Calculated properties

IrMg4RuSn2 (space group P-6m2, #187); r²SCAN; occupation n_4d per Ru atom: 8.0; mean energy of the filled ruthenium 4d states measured from the Fermi level: -1.68 eV; occupation n_5d per Ir atom: 8.5; mean energy of the filled iridium 5d states measured from the Fermi level: -2.60 eV; occupation n_5s per Sn atom: 1.5; mean energy of the filled tin 5s states measured from the Fermi level: -7.90 eV
Ir4Ni4Rh3 (space group Immm, #71); r²SCAN; occupation n_3d per Ni atom: 8.8; mean energy of the filled nickel 3d states measured from the Fermi level: -1.97 eV; occupation n_4d per Rh atom: 8.2; mean energy of the filled rhodium 4d states measured from the Fermi level: -3.32 eV; occupation n_5d per Ir atom: 7.9; mean energy of the filled iridium 5d states measured from the Fermi level: -3.96 eV
CaHfLa2O6 (space group R3, #146); r²SCAN; occupation n_5d per La atom: 1.2; occupied La 5d band center relative to the valence band maximum: -1.97 eV; occupation n_4f per La atom: 0.2; occupied La 4f band center relative to the valence band maximum: -1.08 eV; occupation n_5d per Hf atom: 1.7; occupied Hf 5d band center relative to the valence band maximum: -2.39 eV
SrCuZn (space group C2/m); r²SCAN; occupation n_3d per Cu atom: 9.9; mean energy of the filled copper 3d states measured from the Fermi level: -3.03 eV; occupation n_3d per Zn atom: 10; mean energy of the filled zinc 3d states measured from the Fermi level: -7.32 eV
Cd3F12Rb2Sc (space group R-3m, #166); r²SCAN; occupation n_2p per F atom: 5.7; mean energy of the filled fluorine 2p states measured from the Fermi level: -1.74 eV
AlCs2O12U3 (space group R-3m, #166); r²SCAN; occupation n_5f per U atom: 2.5; mean energy of the filled uranium 5f states measured from the Fermi level: -1.89 eV; occupation n_2p per O atom: 4.6; mean energy of the filled oxygen 2p states measured from the Fermi level: -2.10 eV
ScZrAu2 (space group P4/mmm); r²SCAN; occupation n_3d per Sc atom: 1.9; mean energy of the filled scandium 3d states measured from the Fermi level: -2.64 eV; occupation n_4d per Zr atom: 3.1; mean energy of the filled zirconium 4d states measured from the Fermi level: -2.11 eV; occupation n_5d per Au atom: 9.6; mean energy of the filled gold 5d states measured from the Fermi level: -5.21 eV
C14H18BrNO4S (space group P21, #4); r2SCAN+rVV10; occupation n_2p per C atom: 2.8; occupied C 2p band center relative to the valence band maximum: -4.13 eV; occupation n_1s per H atom: 0.7; occupied H 1s band center relative to the valence band maximum: -4.45 eV; occupation n_2p per O atom: 4.6; occupied O 2p band center relative to the valence band maximum: -3.13 eV
RhSbSe (space group P213, #198); r²SCAN; occupation n_4p per Se atom: 4.4; occupied Se 4p band center relative to the valence band maximum: -3.59 eV
CrSe2Sn (space group P21/m, #11); r2SCAN+rVV10; occupation n_3d per Cr atom: 4.8; mean energy of the filled chromium 3d states measured from the Fermi level: -2.26 eV; occupation n_5s per Sn atom: 1.8; mean energy of the filled tin 5s states measured from the Fermi level: -6.41 eV; occupation n_5p per Sn atom: 2.1; occupation n_4p per Se atom: 4.5
C14H10Ag2N2O9 (space group C2/c, #15); r2SCAN+rVV10; occupation n_2p per N atom: 1.8; occupied N 2p band center relative to the valence band maximum: -7.78 eV; occupation n_1s per H atom: 0.6; occupied H 1s band center relative to the valence band maximum: -6.00 eV
BaClLaO2 (space group P4mm, #99); r2SCAN+rVV10; occupation n_5p per Ba atom: 5.9; occupied Ba 5p band center relative to the valence band maximum: -10.32 eV; occupation n_5d per La atom: 1.3; occupied La 5d band center relative to the valence band maximum: -1.40 eV; occupation n_4f per La atom: 0.2; occupied La 4f band center relative to the valence band maximum: -0.60 eV
AgAlAs2K2 (space group Ibam, #72); r2SCAN+rVV10; occupation n_3p per K atom: 6.0; occupied K 3p band center relative to the valence band maximum: -14.76 eV; occupation n_4d per Ag atom: 9.9; occupied Ag 4d band center relative to the valence band maximum: -4.17 eV; occupation n_3p per Al atom: 1.9; occupation n_4s per As atom: 1.6
CoGe3Nd (space group I4mm, #107); r²SCAN; occupation n_5d per Nd atom: 2.3; mean energy of the filled neodymium 5d states measured from the Fermi level: -3.26 eV; occupation n_3d per Co atom: 8.0; mean energy of the filled cobalt 3d states measured from the Fermi level: -1.98 eV; occupation n_4s per Ge atom: 1.4; mean energy of the filled germanium 4s states measured from the Fermi level: -8.75 eV
Au5Zn4 (space group Immm, #71); r²SCAN; occupation n_5d per Au atom: 9.8; mean energy of the filled gold 5d states measured from the Fermi level: -4.94 eV; occupation n_3d per Zn atom: 10; mean energy of the filled zinc 3d states measured from the Fermi level: -7.90 eV
Ti4RhN2 (space group Cmcm); r²SCAN; occupation n_3d per Ti atom: 2.7; mean energy of the filled titanium 3d states measured from the Fermi level: -2.55 eV; occupation n_4d per Rh atom: 8.2; mean energy of the filled rhodium 4d states measured from the Fermi level: -3.38 eV; occupation n_2p per N atom: 4.2; mean energy of the filled nitrogen 2p states measured from the Fermi level: -5.22 eV